Simulation summary

monoclinic ordered Hf0.5Zr0.5Ge0.5Si0.5O4 [Pm]; SevenNet-l3i5+D3(BJ) (machine-learned potential) (remark: doubtful: the cell and its end members may not have kept one structure); ΔE_mix vs. Pm Hf2GeSiO8 and Pm Zr2GeSiO8 0.201 meV/atom